Computed values

Crystal  System  Functional  Remark  PL band width W(0 K) for hole capture by the -1 state [eV]
m-hafnium oxide  Liᵢ defect, overall spin moment 1 μB when the defect charge is 0, 0 μB when it is -1  HSE06 hybrid DFT  one charge is never the lowest (negative U); the host also self-traps holes; such values missed their lab check  0.48